According to PBE, a neutral C-on-Ge antisite (C_Ge) in C1 Ge2 Si3 in I-4m2, tetragonal (30-atom simulation cell) has a DOS within ~0.4 eV of E_F of 0.099 states/eV per atom.
According to LDA, neutral C at an interstitial site (C_i) in Al2 Ti1 in I4_1/amd, tetragonal (24-atom simulation cell) has a DOS within ~0.4 eV of E_F of 0.458 states/eV per atom.
At the PBEsol level, S substituting for P in PbSnPCl in R3m (1 in 7) shows a DOS within ~0.4 eV of E_F of 0.149 states/eV per atom.
According to r2SCAN, Al2 Hf1 in Fd-3m, cubic has a DOS within ~0.4 eV of E_F of 0.334 states/eV per atom.
At the LDA level, a neutral Zr vacancy in ZrN in P63/mmc (36-atom cell) shows a DOS within ~0.4 eV of E_F of 0.283 states/eV per atom.
At the LDA level, BaCd in Pm-3m shows a DOS within ~0.4 eV of E_F of 0.761 states/eV per atom.
According to LDA, neutral Cu at an interstitial site (Cu_i) in C3 Si13 in Pm, monoclinic (32-atom simulation cell) has a DOS within ~0.4 eV of E_F of 0.147 states/eV per atom.
At the r2SCAN level, ordered MoS0.25Se0.25Te1.5 in Pm, monoclinic shows a DOS within ~0.4 eV of E_F of 0.318 states/eV per atom.
At the revPBE level, Cd on the Cu site (Cd_Cu) in half-Heusler MgCuSb (substitution level 1/8) shows a DOS within ~0.4 eV of E_F of 0.158 states/eV per atom.
At the LDA level, Si7CGe6 in Cm shows a DOS within ~0.4 eV of E_F of 0.078 states/eV per atom.
According to PBE, a neutral Ti-on-Zr antisite (Ti_Zr) in ordered Zr0.5Ti0.5Si2 in Amm2, orthorhombic (30-atom simulation cell) has a DOS within ~0.4 eV of E_F of 0.295 states/eV per atom.
According to PBE, N substituting for C (site 3 of 3) in NbSi5C3Ge3 in P3m1 (16.7% N) has a DOS within ~0.4 eV of E_F of 0.308 states/eV per atom.
According to PBE, Pt2 Si3 in P6_3/mmc, hexagonal has a DOS within ~0.4 eV of E_F of 0.304 states/eV per atom.
At the PBEsol level, Mg4 Sr1 Ti1 in P-6m2, hexagonal shows a DOS within ~0.4 eV of E_F of 0.867 states/eV per atom, a degree of spin polarisation around E_F of -7.13 % and a largest local magnetic moment (spin contribution) of 1.012 Bohr magnetons.
At the SCAN level, a neutral P-on-Au antisite (P_Au) (3-fold site) in Au2 P2 Pb1 in Cmcm, orthorhombic (30-atom simulation cell) shows a DOS within ~0.4 eV of E_F of 0.295 states/eV per atom.
At the PBEsol level, TaMoC2 in P-6m2 shows a DOS within ~0.4 eV of E_F of 0.492 states/eV per atom.